DFT results

Cd2Hg2ZnTe5 (R3m, No. 160)
functional: PBEsol
G_Hill: 15.07 GPa
VRH-averaged elastic modulus E: 40.44 GPa
elastic tensor component C11: 65.93 GPa
elastic tensor component C12: 32.43 GPa
elastic tensor component C13: 28.72 GPa
elastic tensor component C33: 72.78 GPa

NaGeAs (P6_3mc, No. 186)
functional: PBEsol
G_Hill: 23.51 GPa
VRH-averaged elastic modulus E: 58.18 GPa
elastic tensor component C11: 91.19 GPa
elastic tensor component C12: 20.76 GPa
elastic tensor component C13: 17.80 GPa

In3Ga3Al2As8 (R3m, No. 160)
functional: PET-OMAD-S (machine-learned potential)
G_Hill: 30.12 GPa
VRH-averaged elastic modulus E: 77.28 GPa
elastic tensor component C11: 104.9 GPa
elastic tensor component C12: 39.18 GPa
elastic tensor component C13: 32.08 GPa
elastic tensor component C33: 117.5 GPa

thortveitite-type Cd2V2O7
functional: r2SCAN
G_Hill: 29.68 GPa
VRH-averaged elastic modulus E: 80.69 GPa
isotropic Poisson ratio (VRH): 0.359
polycrystalline longitudinal elastic wave velocity vl: 5.381 km/s
polycrystalline transverse sound velocity: 2.521 km/s
elastic Debye temperature θD: 349.1 K

Zr2In2N (R-3m, No. 166)
functional: PET-MAD-S 1.6 (machine-learned potential)
G_Hill: 48.69 GPa
VRH-averaged elastic modulus E: 124.2 GPa
elastic tensor component C11: 163.3 GPa
elastic tensor component C12: 42.91 GPa
elastic tensor component C13: 54.21 GPa
elastic tensor component C33: 206.6 GPa

pyrochlore Lu2Hf2O7
functional: PBEsol
G_Hill: 97.69 GPa
VRH-averaged elastic modulus E: 248.7 GPa
elastic tensor component C11: 331.5 GPa
elastic tensor component C12: 107.7 GPa
elastic tensor component C44: 89.22 GPa

NbNi3 (Pm-3n, No. 223)
functional: HSE06
remark: doubtful: the cell is unstable against strain in DFT
G_Hill: 33.83 GPa
VRH-averaged elastic modulus E: 96.61 GPa
elastic tensor component C11: 413.8 GPa
elastic tensor component C12: 127.8 GPa
elastic tensor component C44: 4.68 GPa
isotropic Poisson ratio (VRH): 0.428

CsCu2BiCl6 (R-3, No. 148)
functional: PBEsol
G_Hill: 3.30 GPa
VRH-averaged elastic modulus E: 9.24 GPa
elastic tensor component C11: 21.80 GPa
elastic tensor component C12: 11.03 GPa
elastic tensor component C13: 13.70 GPa

Zn4STe3 (P3m1)
functional: PET-OMat-S (machine-learned potential)
G_Hill: 21.76 GPa
VRH-averaged elastic modulus E: 56.32 GPa
elastic tensor component C11: 75.27 GPa
elastic tensor component C12: 35.39 GPa
elastic tensor component C13: 23.10 GPa
elastic tensor component C33: 97.10 GPa

Sc3BrCl2I6 (Cm)
functional: HSE06+D3(BJ)
G_Hill: 3.51 GPa
VRH-averaged elastic modulus E: 9.36 GPa
frequency of the highest optical mode at Γ in the computed cell: 435.9 cm⁻¹
energy of mixing ΔE_mix (reference states: ScBrI2 and ScClI2, both in space group Cm): 0.136 meV atom⁻¹
isotropic Poisson ratio (VRH): 0.333

BeZnTe2 (Cm, No. 8)
functional: PET-OMAD-S (machine-learned potential)
G_Hill: 30.39 GPa
VRH-averaged elastic modulus E: 76.54 GPa
frequency of the highest optical mode at Γ in the computed cell: 471.8 cm⁻¹
isotropic Poisson ratio (VRH): 0.259
polycrystalline longitudinal elastic wave velocity vl: 4.127 km/s
polycrystalline transverse sound velocity: 2.352 km/s

LaIn2NC2 (P-3m1)
functional: MACE-MPA-0 (machine-learned potential)
G_Hill: 38.58 GPa
VRH-averaged elastic modulus E: 102.5 GPa
elastic tensor component C11: 157.8 GPa
elastic tensor component C12: 70.31 GPa
elastic tensor component C13: 80.91 GPa
elastic tensor component C33: 119.0 GPa

Sn8PbGe (P4/m)
functional: MACE-MPA-0 (machine-learned potential)
remark: doubtful: it relaxed to a cell whose proportions differ from the given one's by over 8%
G_Hill: 4.99 GPa
VRH-averaged elastic modulus E: 14.49 GPa
frequency of the highest optical mode at Γ in the computed cell: 100.7 cm⁻¹
isotropic Poisson ratio (VRH): 0.452
polycrystalline longitudinal elastic wave velocity vl: 2.767 km/s
polycrystalline transverse sound velocity: 0.816 km/s

TiMo2Sb (Ama2, No. 40)
functional: PET-OMat-S (machine-learned potential)
G_Hill: 93.82 GPa
VRH-averaged elastic modulus E: 240.1 GPa
isotropic Poisson ratio (VRH): 0.280
polycrystalline longitudinal elastic wave velocity vl: 5.856 km/s
polycrystalline transverse sound velocity: 3.238 km/s
elastic Debye temperature θD: 419.6 K

Au2Ag3In (P-6m2)
functional: SevenNet-l3i5 (machine-learned potential)
G_Hill: 13.22 GPa
VRH-averaged elastic modulus E: 37.94 GPa
elastic tensor component C11: 105.3 GPa
elastic tensor component C12: 89.37 GPa
elastic tensor component C13: 90.18 GPa
elastic tensor component C33: 138.3 GPa

KBaSb (F-43m)
functional: PBEsol+D3(BJ)
G_Hill: 9.64 GPa
VRH-averaged elastic modulus E: 25.42 GPa
elastic tensor component C11: 38.90 GPa
elastic tensor component C12: 15.73 GPa
elastic tensor component C44: 8.52 GPa

Pd2AuIn (P4/mmm, No. 123)
functional: MACE-MPA-0 (machine-learned potential)
G_Hill: 45.13 GPa
VRH-averaged elastic modulus E: 121.7 GPa
elastic tensor component C11: 185.2 GPa
elastic tensor component C12: 99.86 GPa
elastic tensor component C13: 117.5 GPa
elastic tensor component C33: 158.4 GPa

PtAl7 (Fm-3m, No. 225)
functional: PET-OMat-S (machine-learned potential)
G_Hill: 33.03 GPa
VRH-averaged elastic modulus E: 87.52 GPa
elastic tensor component C11: 153.7 GPa
elastic tensor component C12: 48.05 GPa
elastic tensor component C44: 23.89 GPa
isotropic Poisson ratio (VRH): 0.325

KClF2 (C2/m, No. 12)
functional: PET-MAD-S 1.6+D3(BJ) (machine-learned potential)
remark: doubtful: it relaxed to a cell whose proportions differ from the given one's by over 8%
G_Hill: 8.93 GPa
VRH-averaged elastic modulus E: 23.26 GPa
isotropic Poisson ratio (VRH): 0.302
polycrystalline longitudinal elastic wave velocity vl: 3.695 km/s
polycrystalline transverse sound velocity: 1.969 km/s
elastic Debye temperature θD: 240.2 K

Sc2In2O (R-3m, No. 166)
functional: MACE-MPA-0 (machine-learned potential)
G_Hill: 22.29 GPa
VRH-averaged elastic modulus E: 60.84 GPa
elastic tensor component C11: 144.3 GPa
elastic tensor component C12: 51.27 GPa
elastic tensor component C13: 31.97 GPa
elastic tensor component C33: 156.8 GPa

MgSnN2 (I-42d, No. 122)
functional: PBEsol
G_Hill: 59.24 GPa
VRH-averaged elastic modulus E: 154.1 GPa
elastic tensor component C11: 167.1 GPa
elastic tensor component C12: 103.8 GPa
elastic tensor component C13: 111.6 GPa

HfNbAsP (P-6m2)
functional: MACE-MPA-0 (machine-learned potential)
G_Hill: 80.68 GPa
VRH-averaged elastic modulus E: 204.5 GPa
elastic tensor component C11: 208.9 GPa
elastic tensor component C12: 82.08 GPa
elastic tensor component C13: 126.5 GPa
elastic tensor component C33: 262.4 GPa

LaPtPdIn (R3m)
functional: PET-OMat-S (machine-learned potential)
G_Hill: 30.10 GPa
VRH-averaged elastic modulus E: 80.69 GPa
elastic tensor component C11: 145.1 GPa
elastic tensor component C12: 79.15 GPa
elastic tensor component C13: 57.02 GPa
elastic tensor component C33: 102.6 GPa

Sr2ZnAs2 (P3m1, No. 156)
functional: vdW-DF-cx
G_Hill: 16.40 GPa
VRH-averaged elastic modulus E: 43.31 GPa
elastic tensor component C11: 80.29 GPa
elastic tensor component C12: 29.60 GPa
elastic tensor component C13: 23.14 GPa
elastic tensor component C33: 56.20 GPa